Simulation summary

## Hg5ZnS6 in P3m1, neutral Hg interstitial, 36-atom cell, from the pure elements
PET-OMat-S (machine-learned potential) results
defect formation enthalpy ΔH_f: 1.30 eV

## cadmium mercury selenide (CdHgSe2) in P3m1, No. 156, neutral Hg-site vacancy (V_Hg) (site 2 of 3), relative to the pure elements, supercell of 36 atoms
r2SCAN meta-GGA results
defect formation enthalpy ΔH_f: 2.52 eV

## aluminum bismuth oxide (AlBiO4) in Cmmm, No. 65, neutral Al-site vacancy (V_Al), relative to the pure elements, supercell of 24 atoms
DFT (PBEsol) results
defect formation enthalpy ΔH_f: 12.79 eV

## Ta4NbMo2C7 in Cm, neutral Mo-on-Ta antisite (site 3 of 4), 42-atom cell, from the pure elements
r2SCAN meta-GGA results
defect formation enthalpy ΔH_f: 1.46 eV

## In2NP in P3m1, No. 156, neutral P-site vacancy (V_P) (site 1 of 2), relative to the pure elements, supercell of 32 atoms
HSE06 hybrid DFT results
remark: doubtful: it includes the strain energy of another functional's geometry
defect formation enthalpy ΔH_f: 1.23 eV

## intermetallic Lu4PtCd in F-43m, No. 216, neutral Cd-site vacancy (V_Cd), relative to the pure elements, supercell of 24 atoms
DFT (PBEsol) results
defect formation enthalpy ΔH_f: 2.05 eV

## intermetallic Rh3Co in P63/mmc, No. 194, neutral Co-site vacancy (V_Co), 24-atom cell, Co-rich growth conditions
r2SCAN meta-GGA results
defect formation enthalpy ΔH_f: 1.83 eV

## Cs2Se2O5 in P1, No. 1, neutral O-site vacancy (V_O) (site 4 of 5), relative to the pure elements, supercell of 27 atoms
HSE06 hybrid DFT results
remark: doubtful: it includes the strain energy of another functional's geometry
defect formation enthalpy ΔH_f: 2.18 eV

## intermetallic Ba2GaAl in R3m, No. 160, neutral Ga on the Al site (Ga_Al), relative to the pure elements, supercell of 28 atoms
optB88-vdW results
remark: doubtful: it includes the strain energy of another functional's geometry
defect formation enthalpy ΔH_f: -0.20 eV

## francium gold bromide (Fr4AuBr3) in Cmmm, No. 65, neutral Au-site vacancy (V_Au), relative to the pure elements, supercell of 32 atoms
SCAN+rVV10 results
remark: doubtful: it includes the strain energy of another functional's geometry
defect formation enthalpy ΔH_f: 0.66 eV

## Pt3S2Se2Te2 in P3m1, neutral S vacancy (site 1 of 2), 36-atom cell, from the pure elements
HSE06+D3(BJ) results
remark: doubtful: it includes the strain energy of another functional's geometry
defect formation enthalpy ΔH_f: 2.06 eV

## cadmium tin zinc telluride (Cd2SnZn2Te5) in Cm, No. 8, neutral Te-site vacancy (V_Te) (next to 2 Zn), relative to the pure elements, supercell of 30 atoms
MACE-MPA-0+D3(BJ) (machine-learned potential) results
defect formation enthalpy ΔH_f: 0.70 eV

## YAgSSe in Cmm2, No. 35, neutral Y-site vacancy (V_Y) (next to 4 S and 2 Se), relative to the pure elements, supercell of 32 atoms
TM results
remark: doubtful: it includes the strain energy of another functional's geometry
defect formation enthalpy ΔH_f: 7.69 eV

## portlandite CaH2O2, neutral O self-interstitial (O_i), relative to the pure elements, supercell of 45 atoms
SevenNet-l3i5+D3(BJ) (machine-learned potential) results
defect formation enthalpy ΔH_f: 1.03 eV

## TiMnRh2 in P4/mmm, neutral Ti vacancy, 32-atom cell, from the pure elements
r2SCAN meta-GGA results
defect formation enthalpy ΔH_f: 3.49 eV

## zirconium aluminum sulfide (Zr3AlS) in Cmcm, No. 63, neutral Al on the S site (Al_S), relative to the pure elements, supercell of 30 atoms
r²SCAN+SOC results
remark: doubtful: it includes the strain energy of another functional's geometry
defect formation enthalpy ΔH_f: 5.04 eV

## intermetallic Ca2Mg3Zn in P63/mmc, No. 194, neutral Mg-site vacancy (V_Mg), relative to the pure elements, supercell of 36 atoms
DFT (PBEsol) results
defect formation enthalpy ΔH_f: 1.05 eV

## CsRbTeF6 in P3, neutral F interstitial, 27-atom cell, from the pure elements
SevenNet-0 (machine-learned potential) results
defect formation enthalpy ΔH_f: -1.62 eV

## Rb2PdF3Cl in Amm2, No. 38, neutral Rb-site vacancy (V_Rb), relative to the pure elements, supercell of 28 atoms
r2SCAN meta-GGA results
defect formation enthalpy ΔH_f: 4.98 eV

## intermetallic Ba4Ga in I4/m, No. 87, neutral Ba-site vacancy (V_Ba), 25-atom cell, Ga-rich growth conditions
BLYP results
remark: doubtful: it includes the strain energy of another functional's geometry
defect formation enthalpy ΔH_f: 1.08 eV

## intermetallic Ta2CrRu in Fm-3m, No. 225, neutral Ru on the Ta site (Ru_Ta), relative to the pure elements, supercell of 32 atoms
PET-OMat-S (machine-learned potential) results
defect formation enthalpy ΔH_f: 1.47 eV

## intermetallic MnRh in Pm-3m, No. 221, neutral Rh-site vacancy (V_Rh), 32-atom cell, Mn-rich growth conditions
BEEF-vdW results
remark: doubtful: it includes the strain energy of another functional's geometry
defect formation enthalpy ΔH_f: 1.40 eV

## silver aluminium diselenide in P-4m2, No. 115, neutral Se-site vacancy (V_Se), relative to the pure elements, supercell of 32 atoms
HSE06 hybrid DFT results
defect formation enthalpy ΔH_f: 2.66 eV

## hafnium arsenide (HfAs) in R3m, No. 160, neutral C at an interstitial site (C_i), 28-atom cell, Hf-rich growth conditions
optB86b-vdW results
remark: doubtful: it includes the strain energy of another functional's geometry
defect formation enthalpy ΔH_f: 2.64 eV

## scandium indium gallium nitride (Sc2In3GaN6) in C2/m, No. 12, neutral In on the Sc site (In_Sc), relative to the pure elements, supercell of 36 atoms
vdW-DF2 results
remark: doubtful: it includes the strain energy of another functional's geometry
defect formation enthalpy ΔH_f: 5.42 eV

## intermetallic CoAl2 in P4/mmm, No. 123, neutral Co-site vacancy (V_Co), 24-atom cell, Al-rich growth conditions
r2SCAN meta-GGA results
defect formation enthalpy ΔH_f: 0.87 eV

## La4Cu4O4SSe3 in P4mm, neutral Cu vacancy, 32-atom cell, from the pure elements
r2SCAN meta-GGA results
defect formation enthalpy ΔH_f: 0.18 eV

## cadmium zinc sulfide (CdZn2S3) in Cm, No. 8, neutral Cd-site vacancy (V_Cd) (site 1 of 2), relative to the pure elements, supercell of 36 atoms
DFT (PBEsol) results
defect formation enthalpy ΔH_f: 3.60 eV

## BeZnSe2 in P-4m2, neutral Be-on-Zn antisite, 32-atom cell, from the pure elements
SevenNet-l3i5 (machine-learned potential) results
defect formation enthalpy ΔH_f: -0.12 eV

## iron aluminum silicide (Fe2AlSi) in Pm-3m, No. 221, neutral Fe on the Al site (Fe_Al) (8-fold site), relative to the pure elements, supercell of 32 atoms
DFT (PBEsol) results
defect formation enthalpy ΔH_f: 0.57 eV

## sodium titanium chloride (NaTi2Cl6) in P-31m, No. 162, neutral Na on the Ti site (Na_Ti), relative to the pure elements, supercell of 27 atoms
r2SCAN meta-GGA results
remark: doubtful
defect formation enthalpy ΔH_f: -0.06 eV

## ceria (ceric oxide), neutral Ce-site vacancy (V_Ce), 48-atom cell, O-rich growth conditions
DFT (PBEsol) results
remark: doubtful
defect formation enthalpy ΔH_f: 6.68 eV